Crystal	Symmetry	Case	Theory	Remark	Result
Al2S3	#109	neutral antisite Al on the S sublattice (Al(S)) (2-fold site), 40 atoms per supercell	DFT-LDA	-	total spin magnetic moment of the cell 1 μB; largest single-site spin moment (m_max) 0.205 μB
Rb2TeAt6	#87	neutral antisite At on the Te sublattice (At(Te)), 36 atoms per supercell	DFT-LDA	doubtful: the moment doesn't fit the electron count, so bands are partly filled on this k-mesh	total spin magnetic moment of the cell 0.774 μB; largest single-site spin moment (m_max) 0.249 μB
OsCl4	#65	Sb on the Os site (Sb(Os)), substituted fraction x = 1/6	r2SCAN+rVV10	doubtful	total spin magnetic moment of the cell 3 μB
Sb4Se3Te3	-	Si on the Sb site (Si(Sb)) (site 2 of 4) in a sheet, substituted fraction x = 1/8	r2SCAN meta-GGA	-	total spin magnetic moment of the cell 1 μB; largest single-site spin moment (m_max) 0.167 μB
rhombohedral LiNbO3	#161	In on the Nb site (In(Nb)), substituted fraction x = 1/8	TM	-	total spin magnetic moment of the cell 2 μB; largest single-site spin moment (m_max) 0.445 μB
Cd2ZnS2Se	#156	neutral F interstitial (F(i)), 24 atoms per supercell	WC	doubtful	total spin magnetic moment of the cell 0.000 μB; largest single-site spin moment (m_max) 0.000 μB
Mg3VO4	#221	Mo on the vanadium site (Mo(V)), substituted fraction x = 1/4	r2SCAN-L	-	total spin magnetic moment of the cell 0.958 μB; largest single-site spin moment (m_max) 2.521 μB
stannite Cu2CdSnSe4	-	Ir on the Cu site (Ir(Cu)), substituted fraction x = 1/8	r2SCAN meta-GGA	doubtful: the moment doesn't fit the electron count, so bands are partly filled on this k-mesh	total spin magnetic moment of the cell 1.037 μB; largest single-site spin moment (m_max) 0.467 μB
In6ReO12	#148	neutral H interstitial (H(i)), 38 atoms per supercell	r2SCAN+rVV10	-	total spin magnetic moment of the cell 3 μB; largest single-site spin moment (m_max) 1.055 μB
CsH2I	#59	S on the I site (S(I)), substituted fraction x = 1/8	rSCAN	-	total spin magnetic moment of the cell 1 μB; largest single-site spin moment (m_max) 0.518 μB
sodalite-type Mg4P6N12S	-	Ag on the Mg site (Ag(Mg)), x_Ag = 12.5%	vdW-DF-C09	-	total spin magnetic moment of the cell 0.999 μB; largest single-site spin moment (m_max) 0.254 μB
Sn3O4	#14	Ta on the Sn site (Ta(Sn)) (3-fold site), substituted fraction x = 1/12	DFT-LDA	-	total spin magnetic moment of the cell 0.999 μB